isolated Al adatom on Rh(111) under 1.5% biaxial tensile strain; r²SCAN+rVV10 (remark: this method missed its lab check on metal adatoms; the slab's magnetism may be an artefact); adsorption energy from the free atom (negative if bound) -4.842 eV
one Ti adatom on a diamond(111) surface whose top C atoms each carry one H; rev-vdW-DF2 (remark: the same calculation in r2SCAN+rVV10 missed its lab check on metal adatoms); adsorption energy from the free atom (negative if bound) -0.287 eV
lone O ad-atom on Zn(0001); DFT (PBEsol) (remark: not checked against measurements); adsorption energy from the free atom (negative if bound) -5.503 eV
a single W adatom on Cu(100) with a quarter monolayer of S; RPBE (remark: the same calculation in r2SCAN+rVV10 missed its lab check on metal adatoms; the adatom is metastable, as it's lower once it enters or rearranges the surface; the added element's arrangement is assumed); adsorption energy from the free atom (negative if bound) -4.559 eV
lone Re ad-atom on Co(0001); r²SCAN+rVV10 (remark: this method missed its lab check on metal adatoms); adsorption energy from the free atom (negative if bound) -4.310 eV
single hydrogen adatom supported on monolayer HfSe₂ in the 1T phase; rev-vdW-DF2 (remark: not checked against measurements); adsorption energy from the free atom (negative if bound) -1.361 eV
a single Al adatom on monolayer h-BN under 1.5% of biaxial tension; rev-vdW-DF2 (remark: the same calculation in r2SCAN+rVV10 missed its lab check on metal adatoms); adsorption energy from the free atom (negative if bound) -0.347 eV
single Mn adatom on single-layer WS₂ with its in-plane lattice constant expanded by 3% in both directions; HSE06+D3(BJ)//r²SCAN+rVV10 (remark: the same calculation in r2SCAN+rVV10 missed its lab check on metal adatoms; the program warned about an electronic state; may depend on the cell and k-mesh; functionals disagree on its spin); adsorption energy from the free atom (negative if bound) -0.790 eV